Simulation summary

- amorphous InGaZnO$_{4}$ cooled from the melt at 3 K/ps, Ga atom (neighbours O at 1.90, 1.92, 1.97, 1.98 and 1.99 Å; nearest metal Zn at 2.80 Å; 3.74 Å from the defect) at interstitial H (charge 0; as H on metal; nearest metals Zn at 1.7 Å, Ga at 2.2 Å, Ga at 2.7 Å, In at 2.9 Å and Zn at 3.2 Å): LAK on r2SCAN geometries (remark: a learned potential made the glass; this form is never the stable one in HSE06) s-projected atomic spin population (PAW sphere) -0.002 electrons, on-site p spin magnetisation within the PAW radius -0.001 electrons, spin-up minus spin-down d occupation in the atom's PAW sphere 0.001 electrons